DFT results

N12 predicts that the point defect P_Se (2-fold site) in PtTeSe₄ (space group #12) (1/24 substitution) has a mean density of states in a window of roughly ±0.4 eV centred on E_F of 0.377 states/eV per atom. GGA-PBEsol gives the neutral point defect V_Sc in Cu3Au-type ScIr₃ (32-atom cell, Sc-rich growth conditions) a ΔE_f of 4.98 eV.